Computed values

[HSE06] NiTa3W2 in P4/mmm, tetragonal, under +4.5% shear between [001] and [100]: DOS within ~0.2 eV of EF = 0.695 states/eV per atom, elastic strain energy = 7.370 meV/atom, shearing stress (τ) = 3.257 GPa